{"compound": "As2Se3 with an amorphous structure", "system": "reaction As-As + H2 → As-H + H-As of one molecule with one As-As bond, at one 2.54 Å bond picked for a low product, with the attacked As bonded to 2 Se and 1 As, and the leaving As to 2 Se and 1 As at angles of 84° and 114° to the bond, with the molecule beside it, before it reacts", "method": "r²SCAN+rVV10", "remark": "a learned potential made the glass", "separation between the attacked As and the departing As [Å]": 2.54, "distance between the attacked As and the attacking H of the molecule [Å]": 5.72, "H(attacking)–H(transferred) distance [Å]": 0.75, "distance d(As–H) between the leaving and transferred atoms [Å]": 5.10}